HSE06 predicts that MgPb3S4 in C2/m (+2% (001) biaxial strain) has a theoretical band gap Eg of 1.50 eV. r2SCAN+rVV10 predicts that FePdS2 in P-6m2 (constrained to the VPdS2 lattice) has a net magnetization of 0.62 Bohr magnetons per atom. PBEsol predicts that V2FeIr3 in Cmmm (remark: without LO-TO splitting) has a highest optical phonon frequency at Γ of 246 1/cm. MACE-MPA-0 (machine-learned potential) predicts that Zr3MnPd4 in P4/mmm has a bulk modulus B0 of 102 GPa. r2SCAN+D3(BJ) gives CCl3F3Si in C2/m a theoretical band gap Eg of 6.83 eV. rVV10 predicts that Zr2Co3Ni in R-3m has a formation enthalpy of -0.36 eV/atom. r2SCAN predicts that Zn3Ge in P6_3/mmc has a formation enthalpy of 0.22 eV/atom. r2SCAN+D3(BJ) gives S in P-1 a theoretical lowest direct band-gap energy E_dir of 2.527 eV. PET-OMat-S (machine-learned potential) gives titanium monoselenide in Pnma (under uniaxial strain of +1.6% in the [001] direction, other dimensions fixed) a strain energy of 2.153 meV per atom and a uniaxial stress (tension positive) of 2.432 GPa. SG4 predicts that MgYAg2 in P4/mmm has a V/N of 20.6 Å³ per atom. rVV10 gives CClAs in I4mm (at 1.5 GPa) an elastic stiffness coefficient c11 of 13.83 GPa, an elastic stiffness coefficient c12 of 19.04 GPa, an elastic stiffness coefficient c13 of 7.06 GPa, an elastic stiffness coefficient c33 of 45.17 GPa and an elastic stiffness coefficient c44 of -4.28 GPa. PET-OMat-S (machine-learned potential) gives V2IrNi2Si4 in P3m1 (remark: without LO-TO splitting) a highest optical phonon frequency at Γ of 349 1/cm. PET-OMat-S (machine-learned potential) predicts that RhGa2 in Fm-3m (constrained to the RhSn2 lattice) has a bulk modulus B0 of 20 GPa. HSE03 predicts that Mn13CoIr2 in P4/mmm (remark: doubtful: it relaxed to a cell whose proportions differ from the given one's by over 8%) has a V/N of 16.1 Å³ per atom. r2SCAN predicts that ScIn3S6 in R-3 (-0.5% (10-10) biaxial strain) has a V/N of 21.9 Å³ per atom. PBEsol gives Ag4Al3GaTe8 in Cm a V/N of 30.2 Å³ per atom. r2SCAN+D3(BJ) gives krypton in R-3m (at a pressure of 8 GPa) an enthalpy referenced to the face-centred cubic phase of -0.070 meV per atom. rMS-RPBEl gives Pd4Ag2ZnCd in P4/mmm a V/N of 15.8 Å³ per atom. PBEsol gives Li9NO3 in Pm-3m a formation enthalpy of -1.31 eV/atom. PBEsol predicts that Mn2Co3Si in P6_3/mmc has a lowest zone-center optical phonon frequency (negative if imaginary) of 105.1 1/cm. r2SCAN gives Pt5LiAg2 in I4/mmm (+3% biaxial strain in the (001) plane) (remark: doubtful) a strain energy of 18.36 meV per atom. HSE06 predicts that Cu3InS6 in Cmmm (remark: doubtful: it includes the strain energy of another functional's geometry) has a formation enthalpy of 0.05 eV/atom. HSE06 predicts that Pb2CdSSe2 in I4mm (+1.6% (001) biaxial strain) has a theoretical lowest direct band-gap energy E_dir of 1.467 eV. HSE06 gives TlGeTe3 in P2_1/m (at a pressure of 2 GPa) (remark: doubtful: the cells may differ in a second way, such as a distortion that only some of them made, so their differences needn't come from the stated change) a D(E) averaged from about 0.2 eV below to about 0.2 eV above EF of 0.281 states/eV per atom. HSE06 gives Zr2GeAs3 in P-4m2 a V/N of 18.7 Å³ per atom. LDA gives Ti2ZnN MAX phase (strained +3.38% in shear between [0001] and [11-20]) a D(E) averaged from about 0.2 eV below to about 0.2 eV above EF of 0.571 states/eV per atom. r2SCAN gives CrVZrN3 in P3m1 (remark: doubtful) a formation enthalpy of -1.24 eV/atom. PBEsol+SOC gives CeNi2In in Fm-3m (on the lattice of CeAu2In) a net magnetization of 0.04 Bohr magnetons per atom. PBEsol predicts that MnFeSn in Pnma has a D(E) averaged from about 0.4 eV below to about 0.4 eV above EF of 0.782 states/eV per atom, a spin polarization near the Fermi level of -36.32 %, a G_VRH of 49.49 GPa, an E_Hill of 132.2 GPa, a largest single-site spin moment (m_max) of 2.747 μ_B and a Poisson's ratio νH in the Hill approximation of 0.336. r2SCAN+D3(BJ) predicts that Ta2WVS8 in Imm2 has a D(E) averaged from about 0.4 eV below to about 0.4 eV above EF of 0.515 states/eV per atom. HSE06 gives Ga4Al3InAs6Sb2 in Cm (uniaxially strained by -1.2% along [100]) a V/N of 24.9 Å³ per atom. PBEsol predicts that Ce2ZrO6 in P-3m1 has a V/N of 12.3 Å³ per atom.